Computed values

DFT-LDA gives HfGeO4 [I-4m2] (remark: doubtful: it includes the strain energy of another functional's geometry) a formation energy of -2.82 eV per atom.
r2SCAN meta-GGA predicts that In$_{4}$AlAs$_{2}$Sb$_{3}$ [Imm2] has a formation energy of -0.30 eV per atom.
OFR2 predicts that Au2NiGa [P4/mmm] has a formation energy of -0.09 eV per atom.
r2SCAN meta-GGA gives Fe3Al2Si [P4/mmm] a formation energy of -0.23 eV per atom.